Computed values

amorphous HfO2 with 6.7 OH per nm², after replacing 5.0 OH per nm² by Cl (1.20 nm² cell) was studied in rev-vdW-DF2//r2SCAN+rVV10 (remark: a rebuilt layer, which a real surface needn't reach; one patch of a glass that a learned potential made), where its shift of the vacuum level from the unmodified surface, relative to the potential deep in the slab equals 1.92 eV.

Within rev-vdW-DF2//r2SCAN+rVV10, Si(100) 2×1 with both atoms of every dimer bearing one H, and Cl in place of 1.7 H per nm² (1.18 nm² slab cell) (remark: r2SCAN+rVV10 missed its lab check on level shifts) is found to have a shift of the vacuum level from the unmodified surface, relative to the potential deep in the slab of 0.37 eV.